DFT results

Zn_6/1T-PtSe2 (monolayer) (most stable structure located, not reacted with the substrate) was studied in HSE06+D3(BJ)//r2SCAN+rVV10 (remark: the same calculation in r2SCAN+rVV10 missed its lab check; a larger cell may hold a lower, longer shape; the program warned about an electronic state; the flat form isn't level), where its island binding energy per atom with respect to well-separated adatoms (> 0 if bound) equals 0.34 eV, its E_b/n relative to isolated gas-phase atoms (positive = bound) equals 0.66 eV and its splitting energy into 4-atom + 2-atom adsorbed clusters equals 0.70 eV.
Mg3/Ir(111) (most stable structure located, not reacted with the substrate) was studied in r2SCAN+rVV10 (remark: this method missed its lab check), where its island binding energy per atom with respect to well-separated adatoms (> 0 if bound) equals -0.08 eV, its E_detach (one atom to an isolated adatom) equals -0.05 eV, its E_form per atom (vs. bulk metal) equals -1.10 eV and its E_b/n relative to isolated gas-phase atoms (positive = bound) equals 2.91 eV.
Within RPBE, an adsorbed bismuth cluster of 4 atoms on clean RuO2(110) (most stable structure located, not reacted with the substrate) (remark: the same calculation in r2SCAN+rVV10 missed its lab check; the slab's magnetism may be an artefact) is found to have an island binding energy per atom with respect to well-separated adatoms (> 0 if bound) of 0.53 eV, an E_detach (one atom to an isolated adatom) of 0.63 eV, an E_b/n relative to isolated gas-phase atoms (positive = bound) of 2.23 eV and a splitting energy into 2-atom + 2-atom adsorbed clusters of -0.09 eV.
a 3-atom Ti cluster on the β-Si3N4(10-10) surface with NH2 and NH groups at 4.5 and 4.5 per nm², respectively (most stable structure located, not reacted with the substrate) was studied in rev-vdW-DF2 (remark: the same calculation in r2SCAN+rVV10 missed its lab check; may include a change of the surface itself; rests on an intact structure that is metastable against reacting with the surface; the flat form isn't level), where its island binding energy per atom with respect to well-separated adatoms (> 0 if bound) equals 1.50 eV, its E_detach (one atom to an isolated adatom) equals 2.78 eV, its E_form per atom (vs. bulk metal) equals 2.23 eV and its E_b/n relative to isolated gas-phase atoms (positive = bound) equals 3.16 eV.